Calculated properties

When Al on C's site in 3C-SiC (F-43m) (in the growth that favours it most) is calculated with r2SCAN with HSE06 band edges (remark: further charges may be stable), the defect formation energy at the valence band maximum (q = +3) is 4.29 eV, the defect formation energy at the valence band maximum (q = +2) is 5.08 eV, the defect formation energy at the valence band maximum (q = +1) is 5.78 eV, the defect formation energy at the valence band maximum (q = 0) is 7.27 eV and the defect formation energy at the valence band maximum (q = -1) is 9.23 eV.
When a Mg-site vacancy in MgZnSe2 (Cm) (Wyckoff 2a (0, 0, 0), at the chemical potential limit that most favors the defect) is calculated with r2SCAN+rVV10 with HSE06 band edges, the defect formation energy at the valence band maximum (q = +4) is 2.07 eV, the defect formation energy at the valence band maximum (q = +3) is 1.35 eV, the defect formation energy at the valence band maximum (q = +2) is 1.26 eV, the defect formation energy at the valence band maximum (q = 0) is 2.66 eV, the defect formation energy at the valence band maximum (q = -1) is 2.93 eV and the defect formation energy at the valence band maximum (q = -2) is 4.53 eV.